DFT results

| Formula | System | Method | Remark | Areal density of contacts between zirconium in the film and ruthenium in the electrode [per nm²] | Closest Zr(film)···Ru(electrode) contact [Å] | Average Zr–Ru contact length (Zr in the film, Ru in the electrode) [Å] |
|---|---|---|---|---|---|---|
| short-circuit capacitor model of (001) ZrO2 in the monoclinic P21/c structure, contacted on both sides by RuO2(100) with O termination | 8 cation planes thick, clamped to the polar phase's lattice, twofold axis a along the polar phase's long axis, rutile RuO2 strained to fit the film, abrupt single-domain model, at the wider of its two interfaces | r2SCAN+rVV10 | not checked against measurements; an electrode reconstructed; the film reconstructed here | 13.8 | 2.79 | 3.34 |